{"formula": "two-atom system of uncharged Al and Si in free space", "case": "most stable electronic state found", "xc": "scalar-relativistic r2SCAN", "energy spacing of the two most stable electronic configurations identified at an interatomic distance of 0.125 Å [eV]": 0.58, "energy spacing of the two most stable electronic configurations identified at an interatomic distance of 0.15 Å [eV]": 0.12, "energy spacing of the two most stable electronic configurations identified at an interatomic distance of 0.2 Å [eV]": 0.66, "energy spacing of the two most stable electronic configurations identified at an interatomic distance of 0.25 Å [eV]": 0.92, "energy spacing of the two most stable electronic configurations identified at an interatomic distance of 0.35 Å [eV]": 0.23, "energy spacing of the two most stable electronic configurations identified at an interatomic distance of 0.4 Å [eV]": 0.33}
{"formula": "two-atom system of uncharged Mn and Ta in free space", "case": "most stable electronic state found", "xc": "scalar-relativistic r2SCAN", "energy spacing of the two most stable electronic configurations identified at an interatomic distance of 1.4 Å [eV]": 0.94, "energy spacing of the two most stable electronic configurations identified at an interatomic distance of 1.8 Å [eV]": 0.77, "energy spacing of the two most stable electronic configurations identified at an interatomic distance of 2 Å [eV]": 0.27}
{"formula": "two-atom system of uncharged V and Bi in free space", "case": "most stable electronic state found", "xc": "scalar-relativistic r2SCAN", "energy spacing of the two most stable electronic configurations identified at an interatomic distance of 0.3 Å [eV]": 0.43, "energy spacing of the two most stable electronic configurations identified at an interatomic distance of 0.45 Å [eV]": 0.95, "energy spacing of the two most stable electronic configurations identified at an interatomic distance of 0.5 Å [eV]": 0.43, "energy spacing of the two most stable electronic configurations identified at an interatomic distance of 1.1 Å [eV]": 0.52, "energy spacing of the two most stable electronic configurations identified at an interatomic distance of 1.2 Å [eV]": 0.06, "energy spacing of the two most stable electronic configurations identified at an interatomic distance of 1.3 Å [eV]": 0.61}
{"formula": "an isolated pair of neutral Ca and Sb atoms", "case": "lowest electronic state found", "xc": "scalar-relativistic r2SCAN", "energy spacing of the two most stable electronic configurations identified at an interatomic distance of 2.4 Å [eV]": 0.20, "energy spacing of the two most stable electronic configurations identified at an interatomic distance of 2.6 Å [eV]": 0.59}
{"formula": "an isolated pair of neutral Si and Cu atoms", "case": "lowest electronic state found", "xc": "scalar-relativistic r2SCAN", "energy spacing of the two most stable electronic configurations identified at an interatomic distance of 0.35 Å [eV]": 0.88, "energy spacing of the two most stable electronic configurations identified at an interatomic distance of 0.45 Å [eV]": 0.92, "energy spacing of the two most stable electronic configurations identified at an interatomic distance of 0.7 Å [eV]": 0.13, "energy spacing of the two most stable electronic configurations identified at an interatomic distance of 0.8 Å [eV]": 0.70, "energy spacing of the two most stable electronic configurations identified at an interatomic distance of 1.2 Å [eV]": 0.83, "energy spacing of the two most stable electronic configurations identified at an interatomic distance of 1.3 Å [eV]": 0.49}
{"formula": "an isolated pair of neutral Na and Pt atoms", "case": "lowest electronic state found", "xc": "scalar-relativistic r2SCAN", "energy spacing of the two most stable electronic configurations identified at an interatomic distance of 2.2 Å [eV]": 0.25}
{"formula": "two-atom system of uncharged Cr and Pt in free space", "case": "most stable electronic state found", "xc": "scalar-relativistic r2SCAN", "energy spacing of the two most stable electronic configurations identified at an interatomic distance of 1.5 Å [eV]": 0.52, "energy spacing of the two most stable electronic configurations identified at an interatomic distance of 1.6 Å [eV]": 0.65, "energy spacing of the two most stable electronic configurations identified at an interatomic distance of 1.8 Å [eV]": 0.25, "energy spacing of the two most stable electronic configurations identified at an interatomic distance of 2 Å [eV]": 0.05}
{"formula": "two-atom system of uncharged Mg and Zr in free space", "case": "most stable electronic state found", "xc": "scalar-relativistic r2SCAN", "energy spacing of the two most stable electronic configurations identified at an interatomic distance of 1.4 Å [eV]": 0.34, "energy spacing of the two most stable electronic configurations identified at an interatomic distance of 1.5 Å [eV]": 0.11, "energy spacing of the two most stable electronic configurations identified at an interatomic distance of 1.6 Å [eV]": 0.06, "energy spacing of the two most stable electronic configurations identified at an interatomic distance of 1.8 Å [eV]": 0.17, "energy spacing of the two most stable electronic configurations identified at an interatomic distance of 2 Å [eV]": 0.50, "energy spacing of the two most stable electronic configurations identified at an interatomic distance of 2.2 Å [eV]": 0.59}
{"formula": "an isolated pair of neutral P and Pt atoms", "case": "lowest electronic state found", "xc": "scalar-relativistic r2SCAN", "energy spacing of the two most stable electronic configurations identified at an interatomic distance of 0.25 Å [eV]": 0.72, "energy spacing of the two most stable electronic configurations identified at an interatomic distance of 0.35 Å [eV]": 0.36, "energy spacing of the two most stable electronic configurations identified at an interatomic distance of 0.6 Å [eV]": 0.41, "energy spacing of the two most stable electronic configurations identified at an interatomic distance of 0.7 Å [eV]": 0.07, "energy spacing of the two most stable electronic configurations identified at an interatomic distance of 0.9 Å [eV]": 0.91, "energy spacing of the two most stable electronic configurations identified at an interatomic distance of 1.1 Å [eV]": 0.46}
{"formula": "two-atom system of uncharged Cs and Ir in free space", "case": "most stable electronic state found", "xc": "scalar-relativistic r2SCAN", "energy spacing of the two most stable electronic configurations identified at an interatomic distance of 0.45 Å [eV]": 0.67, "energy spacing of the two most stable electronic configurations identified at an interatomic distance of 0.5 Å [eV]": 0.03, "energy spacing of the two most stable electronic configurations identified at an interatomic distance of 0.6 Å [eV]": 0.94, "energy spacing of the two most stable electronic configurations identified at an interatomic distance of 0.7 Å [eV]": 0.93, "energy spacing of the two most stable electronic configurations identified at an interatomic distance of 0.8 Å [eV]": 0.01, "energy spacing of the two most stable electronic configurations identified at an interatomic distance of 0.9 Å [eV]": 0.67}
{"formula": "an isolated pair of neutral Ta and Pt atoms", "case": "lowest electronic state found", "xc": "scalar-relativistic r2SCAN", "energy spacing of the two most stable electronic configurations identified at an interatomic distance of 1 Å [eV]": 0.18, "energy spacing of the two most stable electronic configurations identified at an interatomic distance of 1.1 Å [eV]": 0.01, "energy spacing of the two most stable electronic configurations identified at an interatomic distance of 1.2 Å [eV]": 0.03, "energy spacing of the two most stable electronic configurations identified at an interatomic distance of 1.3 Å [eV]": 0.02, "energy spacing of the two most stable electronic configurations identified at an interatomic distance of 1.4 Å [eV]": 0.02, "energy spacing of the two most stable electronic configurations identified at an interatomic distance of 1.5 Å [eV]": 0.02}
{"formula": "two-atom system of uncharged Be and Xe in free space", "case": "most stable electronic state found", "xc": "scalar-relativistic r2SCAN", "energy spacing of the two most stable electronic configurations identified at an interatomic distance of 0.15 Å [eV]": 0.65, "energy spacing of the two most stable electronic configurations identified at an interatomic distance of 0.2 Å [eV]": 0.71, "energy spacing of the two most stable electronic configurations identified at an interatomic distance of 0.3 Å [eV]": 0.93, "energy spacing of the two most stable electronic configurations identified at an interatomic distance of 0.35 Å [eV]": 0.32, "energy spacing of the two most stable electronic configurations identified at an interatomic distance of 0.45 Å [eV]": 0.06, "energy spacing of the two most stable electronic configurations identified at an interatomic distance of 0.5 Å [eV]": 0.38}
{"formula": "an isolated pair of neutral Cd and Cs atoms", "case": "lowest electronic state found", "xc": "scalar-relativistic r2SCAN", "energy spacing of the two most stable electronic configurations identified at an interatomic distance of 3 Å [eV]": 0.03, "energy spacing of the two most stable electronic configurations identified at an interatomic distance of 3.25 Å [eV]": 0.22, "energy spacing of the two most stable electronic configurations identified at an interatomic distance of 3.5 Å [eV]": 0.40, "energy spacing of the two most stable electronic configurations identified at an interatomic distance of 3.75 Å [eV]": 0.55}
{"formula": "two-atom system of uncharged Mg and W in free space", "case": "most stable electronic state found", "xc": "scalar-relativistic r2SCAN", "energy spacing of the two most stable electronic configurations identified at an interatomic distance of 1.5 Å [eV]": 0.60, "energy spacing of the two most stable electronic configurations identified at an interatomic distance of 1.6 Å [eV]": 0.09, "energy spacing of the two most stable electronic configurations identified at an interatomic distance of 2 Å [eV]": 0.47, "energy spacing of the two most stable electronic configurations identified at an interatomic distance of 2.2 Å [eV]": 0.88}
{"formula": "an isolated pair of neutral Sr and Cd atoms", "case": "lowest electronic state found", "xc": "scalar-relativistic r2SCAN", "energy spacing of the two most stable electronic configurations identified at an interatomic distance of 3.25 Å [eV]": 0.63, "energy spacing of the two most stable electronic configurations identified at an interatomic distance of 3.5 Å [eV]": 0.84}
{"formula": "two-atom system of uncharged Mo and Sn in free space", "case": "most stable electronic state found", "xc": "scalar-relativistic r2SCAN", "energy spacing of the two most stable electronic configurations identified at an interatomic distance of 2.2 Å [eV]": 0.46, "energy spacing of the two most stable electronic configurations identified at an interatomic distance of 2.4 Å [eV]": 0.06}